Computed values

With HSEsol, we obtain for a neutral vacant F site (2-fold site) in BaAg<sub>2</sub>IrF<sub>8</sub> [P2/m] (36-atom simulation cell) a net spin magnetization integrated over the cell of 2 Bohr magnetons and a largest atomic spin magnetic moment of 0.615 Bohr magnetons.
With TM, we obtain for a (11-20)-oriented CoNiCu<sub>2</sub> surface [R-3m] (7.4 Å thick layer) a work function Φ of 4.47 eV.
With PBEsol, we obtain for a (100) film of PdAu (approximately 9 Å in thickness, {0001}-oriented with respect to the parent hexagonal axes) a near-Fermi-level density of states (DOS, window half-width ≈ 0.2 eV) of 0.870 states/eV per atom.
Calculations on a sheet of nickel perrhenate (NiRe<sub>2</sub>O<sub>8</sub>) [P-3m1] (thickness of 2 layers) with rVV10 yield a VBM depth below vacuum of 7.84 eV.
With HSE06, we obtain for a neutral vacant N site (next to 3 Mo, 2 Ta and 1 W) in TaWMo<sub>2</sub>N<sub>4</sub> [C2] (24-atom simulation cell) a near-Fermi-level density of states (DOS, window half-width ≈ 0.4 eV) of 0.309 states/eV per atom.
Calculations on a neutral S-on-Se antisite defect in ordered WS<sub>0.5</sub>Se<sub>0.5</sub>Te [P3m1] (24-atom host supercell, chemical potentials taken from the elemental phases) with MACE-MPA-0 (machine-learned potential) (remark: doubtful: it includes the strain energy of another functional's geometry) yield an E<sub>form</sub> of -0.25 eV.
Calculations on Sn<sub>2</sub>OFBr [C2/m] with PBEsol yield a calculated maximum bandgap in the neighbourhood of the Fermi energy of 1.379 eV and a calculated electronic gap between occupied and empty levels of 1.379 eV.
With r2SCAN, we obtain for a (010)-oriented AgTeI surface [C2/m] (4.2 Å thick layer) a VBM depth below vacuum of 5.35 eV.
Calculations on a (100)-oriented ScPd<sub>6</sub>Ga<sub>2</sub> surface [C2/m] (7.6 Å thick layer) with vdW-DF-cx (remark: doubtful: it includes the strain energy of another functional's geometry) yield a surface energy σ of 1.73 J/m2.
Calculations on a neutral Ta-on-W antisite defect (site 3 of 3) in ordered TaW<sub>1.5</sub>Mo<sub>0.5</sub>N<sub>3</sub> [Cm] (36-atom host supercell, chemical potentials taken from the elemental phases) with PBEsol yield an E<sub>form</sub> of -1.96 eV.
With r2SCAN, we obtain for CuAl<sub>4</sub> [I4/mmm] a near-Fermi-level density of states (DOS, window half-width ≈ 0.2 eV) of 0.321 states/eV per atom.
Calculations on a neutral vacant Ga site (next to 4 As) in InGa<sub>2</sub>N<sub>2</sub>As [P3m1] (48-atom host supercell, chemical potentials taken from the elemental phases) with r2SCAN+D4 (remark: doubtful) yield an E<sub>form</sub> of 0.20 eV.
With AM05, we obtain for Ru substituting for In (site 3 of 4) in In4NP2As [P1] (1 in 16) (remark: doubtful: it includes the strain energy of another functional's geometry) a ΔE<sub>sub</sub> of 2.01 eV.
Calculations on a neutral P self-interstitial in Ba<sub>3</sub>Cu<sub>4</sub>P<sub>4</sub> [P-3m1] (33-atom simulation cell) with r2SCAN yield a displacement d<sub>max</sub> of the most displaced host atom of 1.577 Å.
With PET-OMAD-S (machine-learned potential), we obtain for K<sub>4</sub>Sr<sub>3</sub>CdBi<sub>4</sub> [I-42m] a compression modulus of 14 GPa.
Calculations on a neutral vacant P site (site 1 of 4) in ordered In<sub>0.25</sub>Ga<sub>0.75</sub>P<sub>0.75</sub>As<sub>0.25</sub> [Cm] (32-atom simulation cell) with PBEsol yield a calculated maximum bandgap in the neighbourhood of the Fermi energy of 0.529 eV and a calculated electronic gap between occupied and empty levels of 0.000 eV.
With HSE06, we obtain for Ca<sub>2</sub>Sn<sub>2</sub>TeSeO<sub>12</sub> [C2] a calculated band gap of 4.28 eV.
Calculations on the (001) surface of InAlSe2 [C2/c] (12.3 Å film) with HSE06 yield a VBM depth below vacuum of 5.33 eV.
With TM, we obtain for Ti<sub>2</sub>CrGa<sub>2</sub> [P4/mbm] an atomic volume of 15.2 Å^3/atom.
With HSE06, we obtain for Cd substituting for In in BaAuZnIn [R3m] (1 in 8) a ΔE<sub>sub</sub> of 0.15 eV.
Calculations on a neutral N interstitial in TaNbC2 [P-6m2] (32-atom cell, from the pure elements) with GAM (remark: doubtful: it includes the strain energy of another functional's geometry) yield an E<sub>form</sub> of 2.02 eV.
Calculations on UIrSi3 [I4mm] with HSE06 yield a near-Fermi-level density of states (DOS, window half-width ≈ 0.4 eV) of 0.336 states/eV per atom, a DOS spin polarization near E<sub>F</sub> of 20.44 % and a largest atomic spin magnetic moment of 2.151 Bohr magnetons.
With LDA, we obtain for a (100)-oriented IrRh<sub>3</sub> surface [I4/mmm] (5.7 Å thick layer) (remark: doubtful: it includes the strain energy of another functional's geometry) a surface energy σ of 3.10 J/m2.
With PBEsol, we obtain for a neutral vacant Se site in a sheet of ScSeCl (36-atom simulation cell) (remark: doubtful: the moment doesn't fit the electron count, so bands are partly filled on this k-mesh) a net spin magnetization integrated over the cell of 0.513 Bohr magnetons and a largest atomic spin magnetic moment of 0.051 Bohr magnetons.
Calculations on ordered CaPbTe<sub>0.5</sub>S<sub>1.5</sub> [I4/mmm] with HSE06 yield a hole effective mass (harmonic mean over directions) of 0.160 m₀ and an enthalpy of mixing ΔH<sub>mix</sub> from the P4/mmm end members CaPbTe<sub>2</sub> and CaPbS<sub>2</sub> of 70.24 meV atom⁻¹.
Calculations on ordered Zr<sub>0.5</sub>Ti<sub>0.5</sub>O<sub>2</sub> [Pmma] with PBEsol yield an atomic volume of 11.6 Å^3/atom.
With LDA, we obtain for a sheet of MnIrCl<sub>6</sub> [C2] (1 monolayer) (remark: doubtful: the cells may differ in a second way, such as a distortion that only some of them made, so their differences needn't come from the stated change) a cleavage energy of 0.20 J/m2.
With rMS-RPBEl, we obtain for a Cu substitutional on Al (11-fold site) in Ni<sub>6</sub>ZnAl<sub>8</sub> [R-3] (1 out of 16) a near-Fermi-level density of states (DOS, window half-width ≈ 0.4 eV) of 0.383 states/eV per atom.
Calculations on a (11-20)-oriented AlSiCN surface [P3m1] (7.7 Å thick layer) with HSEsol yield a VBM depth below vacuum of 5.75 eV.
With rev-vdW-DF2, we obtain for the (100) surface of Ge4Si [C2/m] (17.2 Å film, hydrogen-capped) a VBM depth below vacuum of 4.58 eV.
Calculations on Na2AgP [Cmcm] with r2SCAN yield a unit-cell edge length a of 8.619 Å, a b of 7.156 Å and a cell parameter along the c axis of 5.566 Å.
With r2SCAN, we obtain for IrNi5PtAg [I212121] (remark: doubtful) an enthalpy of formation of 0.09 eV/atom.